Calculated properties

orthorhombic Sr₂Pd₃P₃ [Immm], r2SCAN-relaxed structure, a < b < c / PBEsol + Boltzmann transport with a constant mean free path (remark: not checked against measurements) / [ρ(B) − ρ(0)]/ρ(0) (orbital, B ⊥ J, mean of three axes, Bλ = 100 T nm) 5.0 % / [ρ(B) − ρ(0)]/ρ(0) (orbital, B ⊥ J, mean of three axes, Bλ = 1000 T nm) 100 % / orbital magnetoresistance with field parallel to current (average of three axes, B times mean free path = 100 T nm) 1.7 % / orbital magnetoresistance with field parallel to current (average of three axes, B times mean free path = 1000 T nm) 30 %
amorphous SiO₂ with 4.1 OH/nm², reaction Ru(tmm)(CO)3 → Ru(tmm)(CO)2* + CO (Ru(tmm)(CO)3 = tricarbonyl(trimethylenemethane)ruthenium) at a full inhibitor layer of HCOOH (bound by HCOOH + OH* → CHO2* + H2O; 4.1 per nm²), 1.45 nm² periodic slab model / optB88-vdW//r²SCAN+rVV10 (remark: not checked against measurements; one patch of a glass that a learned potential made; the separated products may be too high; the slab has a lower form) / overall reaction energy, separated reactants to separated products 1.23 eV
chlorine-covered germanium (111) surface, reaction H2(g) + Cl* → H* + HCl(g) (exchange with a surface group; the two bonds swap partners) at a surface Ge atom, 1.25 nm² simulation cell / HSE06-D3(BJ)//r²SCAN+rVV10 with a ωB97M-V cluster correction (remark: not checked against measurements) / adsorption energy of the reactant before it reacts (negative values mean binding) -0.04 eV / reaction energy ΔE, separated reactants → separated products 0.49 eV / E(adsorbed products) − E(separated reactants), before desorption 0.29 eV / desorption energy E_des (gaseous product) 0.20 eV
intermediate in the aqueous cleavage of the Si-C bond of Si(OH)3-CH2SiH3 (a cluster model of SiC or SiCO) by F⁻, no further explicit waters, etchant at 1 mol/L, associative path; at this point: adduct / ωB97M-V/SMD//B3LYP-D4 / Wiberg bond order between the central Si and the leaving C 0.71 / IAO net charge q(Si) of the central atom 1.82 e / IAO charge q(C) of the leaving atom -1.12 e / Si-F Wiberg bond order (new bond) 0.42